Simulation summary

monoclinic ordered Pt2Ge0.25Si0.75 in C2/m, monoclinic, Ge_Pt^{×} (next to 2 Ge, 6 Pt and 2 Si), calculated in a cell of 24 atoms; AM05; near-Fermi-level density of states (DOS, window half-width ≈ 0.4 eV) 0.365 states/eV per atom
Ta2VC3 in P-3m1; DFT-PBEsol; near-Fermi-level density of states (DOS, window half-width ≈ 0.4 eV) 0.404 states/eV per atom
gray As in R-3m, rhombohedral; DFT (LDA); near-Fermi-level density of states (DOS, window half-width ≈ 0.4 eV) 0.138 states/eV per atom
orthorhombic ordered Hf0.5Ti0.5Si in Pmc21, orthorhombic, vanadium dopant on a titanium site, site fraction 1/8; AM05; near-Fermi-level density of states (DOS, window half-width ≈ 0.4 eV) 0.392 states/eV per atom
FeB-type LaSi in Pnma, As substituting for Si, 1 in 16; r2SCAN+SOC; near-Fermi-level density of states (DOS, window half-width ≈ 0.4 eV) 0.729 states/eV per atom
hexagonal ZrWN2 in P-6m2, hexagonal, As_N (next to 3 W and 2 Zr), site fraction 1/16; LAK; near-Fermi-level density of states (DOS, window half-width ≈ 0.4 eV) 0.427 states/eV per atom
cubic ZrNbF6 in Fm-3m, cubic, Zr_Nb^{×}, calculated in a cell of 32 atoms; DFT-r2SCAN; near-Fermi-level density of states (DOS, window half-width ≈ 0.4 eV) 0.764 states/eV per atom
hexagonal HfWN2 in P-6m2, hexagonal, O_N, dopant: O, 12.5%; DFT-PBEsol; near-Fermi-level density of states (DOS, window half-width ≈ 0.4 eV) 0.305 states/eV per atom
monoclinic HfZrTiN3 in C2, monoclinic; DFT (LDA); near-Fermi-level density of states (DOS, window half-width ≈ 0.4 eV) 0.395 states/eV per atom
rhombohedral CoFe in R-3m, rhombohedral; DFT (LDA) (remark: doubtful); near-Fermi-level density of states (DOS, window half-width ≈ 0.4 eV) 0.653 states/eV per atom; spin polarisation of the electronic states near the Fermi level -54.68 %
orthorhombic TaAlB4 in Pmmm, orthorhombic, Al_B^{×} (site 1 of 2), calculated in a cell of 24 atoms; DFT-PBEsol; near-Fermi-level density of states (DOS, window half-width ≈ 0.4 eV) 0.211 states/eV per atom
trigonal AgSbI4 in P3m1, trigonal, Bi_Sb, site fraction 1/4; PBEsol+D3(BJ) (remark: doubtful: the average over energy may be far from the value at the Fermi level itself, and can even change the other way); near-Fermi-level density of states (DOS, window half-width ≈ 0.4 eV) 0.431 states/eV per atom
rhombohedral TiHfCN in R3m, rhombohedral; DFT-r2SCAN; near-Fermi-level density of states (DOS, window half-width ≈ 0.4 eV) 0.274 states/eV per atom
monoclinic Fe3Ni5B4 in Pm, monoclinic; DFT-PBE; near-Fermi-level density of states (DOS, window half-width ≈ 0.4 eV) 0.740 states/eV per atom; spin polarisation of the electronic states near the Fermi level -33.91 %; largest local magnetic moment (spin contribution) 2.017 μB; enthalpy of mixing ΔH_mix from the I4/mcm end members Ni2B and Fe2B 50.84 meV atom⁻¹
hexagonal ZrTi2 in P6/mmm, hexagonal, V_Ti^{×}, calculated in a cell of 36 atoms; DFT-PBEsol; near-Fermi-level density of states (DOS, window half-width ≈ 0.4 eV) 1.189 states/eV per atom
tetragonal Pd4Ga19Pb in P4/m, tetragonal; RPBE (remark: doubtful); near-Fermi-level density of states (DOS, window half-width ≈ 0.4 eV) 0.257 states/eV per atom
trigonal TiV3Al2C2 in P3m1, trigonal, Al_Ti^{×}, calculated in a cell of 32 atoms; DFT-r2SCAN; near-Fermi-level density of states (DOS, window half-width ≈ 0.4 eV) 0.474 states/eV per atom
rhombohedral Sb in R-3m; DFT-PBEsol (remark: doubtful); near-Fermi-level density of states (DOS, window half-width ≈ 0.4 eV) 0.169 states/eV per atom
hexagonal ordered Ta0.5Nb0.5S2 in P-6m2, hexagonal; optB88-vdW (remark: doubtful); near-Fermi-level density of states (DOS, window half-width ≈ 0.4 eV) 0.668 states/eV per atom
trigonal ReW2O9 in P-3m1, trigonal; TPSS; near-Fermi-level density of states (DOS, window half-width ≈ 0.4 eV) 0.140 states/eV per atom
CrB-type CaSi in Cmcm, orthorhombic, Ga_Si, dopant: Ga, 6.25%; DFT-PBEsol; near-Fermi-level density of states (DOS, window half-width ≈ 0.4 eV) 0.415 states/eV per atom
rhombohedral ordered NiGe0.25Si0.75 in R3, rhombohedral, Pd_Ni (next to 1 Ge, 6 Ni and 6 Si), dopant: Pd, 12.5%; DFT-PBEsol; near-Fermi-level density of states (DOS, window half-width ≈ 0.4 eV) 0.395 states/eV per atom
orthorhombic Hf3ZrC3N in Pmmm, orthorhombic; revTPSS; near-Fermi-level density of states (DOS, window half-width ≈ 0.4 eV) 0.198 states/eV per atom
cubic TiMo in Pm-3m, cubic, vanadium dopant on a molybdenum site, site fraction 1/16; DFT-PBEsol; near-Fermi-level density of states (DOS, window half-width ≈ 0.4 eV) 1.465 states/eV per atom; spin polarisation of the electronic states near the Fermi level 0.03 %; cell spin magnetic moment 0.881 μB; largest local magnetic moment (spin contribution) 0.592 μB
monoclinic ordered NbMoSe2.5Te1.5 in Pm, monoclinic, V_Se^{×} (site 5 of 5), calculated in a cell of 24 atoms; PBE+D3(BJ) (remark: doubtful: the average over energy may be far from the value at the Fermi level itself, and can even change the other way); near-Fermi-level density of states (DOS, window half-width ≈ 0.4 eV) 0.331 states/eV per atom
hexagonal NbWS2Se2 in P-6m2, hexagonal, Bi_W, site fraction 1/4; PBE+D3(BJ); near-Fermi-level density of states (DOS, window half-width ≈ 0.4 eV) 0.512 states/eV per atom
rhombohedral Ta2BP in R-3m, rhombohedral; r2SCAN+D3(BJ); near-Fermi-level density of states (DOS, window half-width ≈ 0.4 eV) 0.355 states/eV per atom
rock-salt LaTe, I_Te, site fraction 1/16; AM05; near-Fermi-level density of states (DOS, window half-width ≈ 0.4 eV) 0.695 states/eV per atom
trigonal HfWCN in P3m1, trigonal, B_C, site fraction 1/9; DFT-PBEsol; near-Fermi-level density of states (DOS, window half-width ≈ 0.4 eV) 0.389 states/eV per atom
rhombohedral Ag4Al in R-3m, rhombohedral, In_Ag (next to 9 Ag and 3 Al), dopant: In, 3.57%; DFT-PBEsol; near-Fermi-level density of states (DOS, window half-width ≈ 0.4 eV) 0.290 states/eV per atom
orthorhombic Fe2Co3PtNi2 in Pmmm, orthorhombic, Mn_Fe (next to 4 Co, 4 Ni and 4 Pt), dopant: Mn, 12.5%; DFT-PBEsol; near-Fermi-level density of states (DOS, window half-width ≈ 0.4 eV) 0.963 states/eV per atom; spin polarisation of the electronic states near the Fermi level -33.17 %; cell spin magnetic moment 47.78 μB; largest local magnetic moment (spin contribution) 3.025 μB
orthorhombic TaW2MoS8 in Pmm2, orthorhombic, Bi_W (site 1 of 2), site fraction 1/4; rVV10; near-Fermi-level density of states (DOS, window half-width ≈ 0.4 eV) 0.194 states/eV per atom